Calculations on GaCr2RhO6 (space group C2/c) (ion: Cu, by: interstitial, directions: 1) with HSE06 (on a learned potential's structures, which DFT didn't relax again where its forces were small, with any size correction from that potential's own relaxations, and in HSE06's lattice) (remark: here with no correction for the supercell's size) yield a migration barrier for interstitial Cu along the easiest path, by HSE06 of 2.06 eV. With r²SCAN+rVV10, we obtain for the (10-1) surface of Rb2Ga2Se3 (space group C2/m) an ionization energy of 4.12 eV. Calculations on Ac1 As1 Ba2 O8 Zr3 (space group #129) with r2SCAN yield a volume of 16.6 Å³/atom. Calculations on Ge3 Hf1 Lu4 O14 (space group #166) with r2SCAN yield a volume of 11.2 Å³/atom. Calculations on Li1 O8 Pa3 (space group #221) with r2SCAN yield an energy above competing phases of -30 meV/atom. With r²SCAN+U, we obtain for Ni23 O24 Os1 (space group #164) a net moment of 0.04 μB/atom. Calculations on Al3 Au16 Be12 Cd2 Cu2 Ir10 (space group #8) with r2SCAN yield a net moment of 0.00 μB/atom. Calculations on B4 Ba3 In3 N4 Sn1 (space group #156) with r2SCAN (remark: the magnetic order is undecided) yield a net moment of 0.06 μB/atom. With r2SCAN, we obtain for Ge3 Lu2 Sc1 Y2 (space group #166) a net moment of 0.00 μB/atom. Calculations on B2 MnNi (space group #221) with r²SCAN, from the Fermi surface yield a mean plasma frequency of 6.34 eV. With r2SCAN, we obtain for O5 W1 Y1 Zn1 (space group #55) a shear modulus of 49 GPa and a Young's modulus of 132 GPa. With r2SCAN, we obtain for an Ir3 Y4(001) slab (space group #139) a surface energy of 0.82 J/m2. With r2SCAN, we obtain for LaRhGe3 (space group Pm-3n) a net moment of 0.00 μB/atom. Calculations on N6 Rb1 Sc2 Ti3 (space group #164) (face: (0 1 4)) with r2SCAN yield a share of the equilibrium shape on its main form of face of 64 %, an elongation of the equilibrium shape of 1, a sphericity of the equilibrium shape of 0.63, a formation energy of a 5 nm particle of -1.649 eV per atom and a share of the equilibrium shape on {014} of 36 %. With r²SCAN+rVV10, we obtain for Ba1 N6 Si3 Sr2 (space group #14) a density of 4.71 g/cm³, an energy above competing phases of 6 meV/atom and a cohesive energy of 5.56 eV/atom. Calculations on O3 Pd1 Zn1 (space group #148) with r2SCAN yield a shear modulus of 51 GPa and a Young's modulus of 140 GPa. With r²SCAN+rVV10, we obtain for the (11-22) surface of V2Mn3As3 (space group P63/mcm) a work function of 4.39 eV. With r²SCAN+rVV10, we obtain for a N1 O1 Ti3(11-26) slab (space group #161) a surface energy of 2.48 J/m2. With r2SCAN, we obtain for Zr4Pb3C2 (space group P63/mmc) a density of 8.91 g/cm³, an energy above competing phases of 70 meV/atom, a cohesive energy of 5.80 eV/atom and a states at Fermi level of 0.51 per eV per atom. With r2SCAN, we obtain for Mg1 Mn1 N5 W3 (space group #156) a largest atomic moment of 3.86 μB, a magnetisation of 0.00 T, a size of the spin polarisation at Fermi level of 0.00 % and a lead of parallel spins over the best other order of -197 meV per magnetic atom. With r2SCAN, we obtain for Ag2 In1 Y2 (space group #127) a net moment of 0.00 μB/atom. Calculations on Cd1 O6 Sn2 Zn1 (space group #2) with HSEsol yield an energy of formation of -1.59 eV/atom. Calculations on MoReIr2 (space group Pmm2) with r2SCAN yield a mean energy of a set of vacancies of 3.31 eV. Calculations on interstitial C in La2Pt5B2 (space group P4/mmm) with LDA yield a binding energy of one added C atom of 0.81 eV, a volume that one added C atom takes up of 11.6 Å³ and a change of the cell's net moment with one C atom added of 0.00 μB. Calculations on SrCaO2 (space group P4/mmm) with HSE06 yield a theoretical band gap of 4.94 eV. Calculations on an Al4 Mg1 Pt3(10-11) slab (space group #166) with r2SCAN yield a work function of 3.85 eV. Calculations on Hf3In2C2 (space group P-3m1) with PBEsol yield a net moment of 0.00 μB/atom. Calculations on RaTe (space group Fm-3m) with RPA on RPBE's orbitals, for r²SCAN+rVV10's lowest face yield a surface energy by the RPA of 0.34 J/m². Calculations on a La1 Ni1 Si2(110) slab (space group #63) (spin-restricted) with LDA yield a surface energy of 1.57 J/m2. Calculations on Mo14 N21 Rb4 (space group #174) with r2SCAN yield a shear modulus of 59 GPa and a Young's modulus of 157 GPa. With r2SCAN, we obtain for La2InAlO6 (space group P21/c) a net moment of 0.00 μB/atom. Calculations on Ca2 La12 Pt1 Te13 (space group #148) with r²SCAN+rVV10 yield a shear modulus of 27 GPa and a Young's modulus of 70 GPa.